A C atom (in C6H12NSi2; bonded to 3 H and Si; C-Si 1.87 Å; one of 2 alike) of reacted SiMe3(NHSiMe3) (split into C6H12NSi2 (on Ti) and 7 × H (on Ti)) on uncovered (0001) face of titanium (areal coverage of 0.84 per square nanometer) was studied in r²SCAN ΔSCF on r²SCAN+rVV10 geometries (remark: not checked against measurements; other products may be lower), where its initial-state part of the C 1s shift (relative to C bonded to 3 H and Si in gaseous SiMe3(NHSiMe3), after adding the adsorbate-free surface's work function) equals 1.13 eV. A C atom (bonded to 3 H and C) of intact adsorbed BuNH2 on bare Co(0001) (coverage 1.19 per nm²) was studied in r²SCAN ΔSCF on r²SCAN+rVV10 geometries (remark: not checked against measurements), where its initial-state part of the C 1s shift (relative to C bonded to 3 H and C in gaseous BuNH2, after adding the adsorbate-free surface's work function) equals 1.08 eV. Within r²SCAN ΔSCF on r²SCAN+rVV10 geometries, a C atom (bonded to N and 3 C; one of 2 alike) of intact adsorbed SiH2(NHtBu)2 on uncovered (111) face of copper (areal coverage of 0.67 per square nanometer) (remark: not checked against measurements) is found to have an initial-state part of the C 1s shift (relative to C bonded to N and 3 C in gaseous SiH2(NHtBu)2, after adding the adsorbate-free surface's work function) of 1.30 eV. Within r²SCAN ΔSCF on r²SCAN+rVV10 geometries, a C atom (bonded to H and 2 C) of intact adsorbed acetylacetone (enol) on bare, unpassivated (110) In₀.₅Ga₀.₅As (areal coverage of 0.69 per square nanometer) (remark: not checked against measurements; the alloy is an ordered stand-in) is found to have an initial-state part of the C 1s shift (relative to C bonded to H and 2 C in gaseous Hacac) of 1.50 eV. Within r²SCAN ΔSCF on r²SCAN+rVV10 geometries, a C atom (in C14H17Ru; bonded to 2 H and 2 C; one of 2 alike) of reacted Ru(EtCp)2 (split into C14H17Ru (on Ta) and H (on Ta)) on uncovered (110) face of tantalum (areal coverage of 0.81 per square nanometer) (remark: not checked against measurements; other products may be lower) is found to have an initial-state part of the C 1s shift (relative to C bonded to 2 H and 2 C in gaseous Ru(EtCp)2, after adding the adsorbate-free surface's work function) of 1.51 eV. A C atom (in C5H14OSbSiTe; bonded to 3 H and Si; one of 3 alike) of the adsorbed product of the step O-Sb(OEt)2* + Te(SiMe3)2 → O-Sb(OEt)(Te(SiMe3))* + SiMe3(OEt) (earlier: Sb(OEt)3 binds at O-H and loses OEt as EtOH) on α-cristobalite SiO2(101) with 4.9 single silanols per nm² (coverage 0.61 per nm²) was studied in r²SCAN ΔSCF on r²SCAN+rVV10 geometries (remark: not checked against measurements; the product may have lower forms), where its initial-state part of the C 1s shift (relative to C bonded to 3 H and Si in gaseous Te(SiMe3)2) equals 0.49 eV. Within r²SCAN ΔSCF on r²SCAN+rVV10 geometries, a C atom (bonded to 2 O) of intact adsorbed CO2 on amorphous Al2O3 with 7.2 F per nm² (coverage 0.90 per nm²) (remark: not checked against measurements; one small patch, and a learned potential made the glass; the surface is metastable, as it has a lower form) is found to have a C 1s initial-state shift vs. C bound to 2 O in CO₂(g) of 2.19 eV. Within r²SCAN ΔSCF on r²SCAN+rVV10 geometries, a C atom (bonded to H and 2 C; one of 3 alike) of intact adsorbed pyridine on bare, unpassivated (110) InP (areal coverage of 0.68 per square nanometer) (remark: not checked against measurements) is found to have an initial-state part of the C 1s shift (relative to C bonded to H and 2 C in gaseous pyridine, a mean over 3 such atoms) of 1.24 eV. A C atom (bonded to O and Co, and to O of the surface) of intact adsorbed CoCp(CO)2 on clean (1̄11)-oriented monoclinic HfO₂ surface (areal coverage of 0.76 per square nanometer) was studied in r²SCAN ΔSCF on r²SCAN+rVV10 geometries (remark: not checked against measurements), where its initial-state part of the C 1s shift (relative to C bonded to O and Co in gaseous CoCp(CO)2) equals 0.94 eV. A C atom (bonded to 3 H and Al; one of 2 alike) of intact adsorbed AlMe2(OiPr) on bare, unpassivated (100) TiN (areal coverage of 0.86 per square nanometer) was studied in r²SCAN ΔSCF on r²SCAN+rVV10 geometries (remark: not checked against measurements), where its initial-state part of the C 1s shift (relative to C bonded to 3 H and Al in gaseous AlMe2(OiPr), after adding the adsorbate-free surface's work function) equals -0.18 eV. A C atom (in C7H11HfN; bonded to H, 2 C and Hf; one of 5 alike) of the adsorbed product of the step O-H* + O-Hf(C5H5)(NMe2)2* → (O)2Hf(C5H5)(NMe2)* + HNMe2 (earlier: HfCp(NMe2)3 binds at O-H and loses NMe2 as HNMe2) on hydroxylated hexagonal La₂O₃(0001) with a surface OH concentration of 10.0 × 10¹⁴ cm⁻² (areal coverage of 0.83 per square nanometer) was studied in r²SCAN ΔSCF on r²SCAN+rVV10 geometries (remark: not checked against measurements; one of several forms of this termination; the surface is metastable, as it has a lower form; the product may have lower forms), where its initial-state part of the C 1s shift (relative to C bonded to H, 2 C and Hf in gaseous HfCp(NMe2)3) equals -0.40 eV.